Computed values

Rb3K3Hg3TeSe2 (space group Imm2) was studied in PET-OMAD-S+D3(BJ) (machine-learned potential), where its average volume per atom equals 30.7 Å^3/atom.